First-principles data

Calculations on Fe3Pd in Pmmn with MS-PBEl yield a N(E) within ~0.2 eV of E_F of 0.732 states/eV per atom, a near-E_F spin polarization of -62.37 % and a maximum local spin moment of 3.040 μ_B. With TASK, we obtain for Pb3Hg2Te5 in R-3m a N(E) within ~0.2 eV of E_F of 0.130 states/eV per atom.